Task: estimate the TM result for Cs2AcLaSe2S2 (space group P2/m).
Answer: hole effective mass (harmonic mean over directions) 0.663 m_0 and E_mix (ref. Cs2AcLaS4 and Cs2AcLaSe4, both P2/m) 13.01 meV atom⁻¹

Q: What does GGA-PBEsol give for Zn6SeTe5 (space group Pmm2)?
A: The hole effective mass (harmonic mean over directions) is 0.198 m_0, the polycrystalline shear modulus in the Voigt-Reuss-Hill approximation is 24.77 GPa, the Young's modulus E in the Hill approximation is 64.17 GPa, the polycrystalline Poisson's ratio ν (Hill average) is 0.295 and the polycrystalline longitudinal sound velocity is 3.867 km s⁻¹.

Task: estimate the r²SCAN result for Cd2HgZnTe4 (space group Cm).
Answer: hole effective mass (harmonic mean over directions) 0.162 m_0

Q: What does LDA give for KRbLaYTeS3 (space group Pm)?
A: The hole effective mass (harmonic mean over directions) is 0.441 m_0 and the E_mix (ref. KRbLaYTe4 and KRbLaYS4, both P2/m) is 15.57 meV atom⁻¹.

Q: What does GGA-PBEsol give for Li2BaCaSb2 (space group P-3m1) (remark: doubtful: the gap is so narrow that the bands may be inverted)?
A: The hole effective mass (harmonic mean over directions) is 0.152 m_0.

Q: What does mTASK give for GaAl2P2As (space group I-4m2)?
A: The hole effective mass (harmonic mean over directions) is 0.311 m_0.

Task: estimate the r²SCAN result for Ga3AlN2P2 (space group Cm).
Answer: hole effective mass (harmonic mean over directions) 0.394 m_0

Task: estimate the r²SCAN result for Ga4PAs2Sb (space group Pmm2) (remark: doubtful).
Answer: hole effective mass (harmonic mean over directions) 0.120 m_0

Q: What does r²SCAN give for MgCdHgZnSe4 (space group Pm)?
A: The hole effective mass (harmonic mean over directions) is 0.270 m_0.

Q: What does PBEsol+D3(BJ) give for AgMgSbO4 (space group I-4) (remark: doubtful)?
A: The hole effective mass (harmonic mean over directions) is 4.540 m_0.

Q: What does HSE give for Na4LiInO4 (space group C2) (remark: doubtful)?
A: The hole effective mass (harmonic mean over directions) is 1.656 m_0.

Task: estimate the r²SCAN+rVV10 result for Mg3Mn2HgTe6 (space group P3m1) (remark: not the ground state).
Answer: hole effective mass (harmonic mean over directions) 0.354 m_0 and maximum atom-resolved spin moment 4.584 Bohr magnetons

Task: estimate the HSE result for Zn4Se2STe (space group Pm).
Answer: hole effective mass (harmonic mean over directions) 0.322 m_0

Task: estimate the rVV10 result for La4TeSe3Cl4 (space group Fmm2) (remark: doubtful).
Answer: hole effective mass (harmonic mean over directions) 0.662 m_0

Q: What does optB88-vdW give for MgP2O6 (space group C2/m)?
A: The hole effective mass (harmonic mean over directions) is 2.102 m_0.

Task: estimate the GGA-PBEsol result for half-Heusler NbIrGe (space group F-43m) (remark: doubtful).
Answer: hole effective mass (harmonic mean over directions) 0.660 m_0

Q: What does r²SCAN+D3(BJ) give for AgGaCl3Br (space group P1) (remark: doubtful)?
A: The hole effective mass (harmonic mean over directions) is 6.566 m_0.

Task: estimate the HSE06+D3(BJ) result for H2AlCl5 (space group P1) (remark: doubtful).
Answer: hole effective mass (harmonic mean over directions) 5.270 m_0

Task: estimate the GGA-PBEsol result for ordered KI0.25Cl1.75 (space group P1) (remark: doubtful).
Answer: hole effective mass (harmonic mean over directions) 0.806 m_0

Task: estimate the BEEF-vdW result for Mg2GeZn2O5 (space group R3m).
Answer: hole effective mass (harmonic mean over directions) 3.639 m_0

Task: estimate the HSEsol result for Ag2NaAsSe4 (space group I-4) (remark: doubtful).
Answer: hole effective mass (harmonic mean over directions) 1.185 m_0

Q: What does r²SCAN give for K4InIBr4 (space group I4/m) (remark: doubtful)?
A: The hole effective mass (harmonic mean over directions) is 0.467 m_0.

Q: What does r²SCAN give for K2TeBr3Cl3 (space group Cm) (remark: doubtful)?
A: The hole effective mass (harmonic mean over directions) is 1.704 m_0.

Task: estimate the r²SCAN result for BaCaOSe (space group P63mc) (remark: doubtful).
Answer: hole effective mass (harmonic mean over directions) 1.593 m_0

Task: estimate the GGA-PBEsol result for BaMg3O4 (space group Cmmm) (remark: doubtful).
Answer: hole effective mass (harmonic mean over directions) 1.039 m_0

Q: What does r²SCAN+SOC give for NaInTiF6 (space group P312)?
A: The hole effective mass (harmonic mean over directions) is 1.615 m_0.

Q: What does TASK give for NaRbBi2S4 (space group C2)?
A: The hole effective mass (harmonic mean over directions) is 1.501 m_0.

Task: estimate the r²SCAN result for Cs2SrZn2Se4 (space group C2/m) (remark: doubtful).
Answer: hole effective mass (harmonic mean over directions) 0.772 m_0

Task: estimate the SCAN+rVV10 result for SrAg2PbCl6 (space group R-3) (remark: doubtful).
Answer: hole effective mass (harmonic mean over directions) 2.350 m_0

Task: estimate the HLE17 result for YTiNO2 (space group I2_12_12_1).
Answer: hole effective mass (harmonic mean over directions) 0.994 m_0

Q: What does r²SCAN give for CdSnGeZnSe4 (space group Pm)?
A: The hole effective mass (harmonic mean over directions) is 0.585 m_0.

Task: estimate the LDA result for Cs3Li3P2 (space group R-3m) (remark: doubtful).
Answer: hole effective mass (harmonic mean over directions) 2.828 m_0